Calculated properties

With DFT (r2SCAN), we obtain for CaSb (P63/mmc) a calculated band gap E_g of 0.00 eV.
Calculations on trigonal C14Cr3Te6 (P-3) with DFT (r2SCAN) (remark: the magnetic order is undecided) yield a total magnetic moment per atom of 0.33 Bohr magnetons per atom.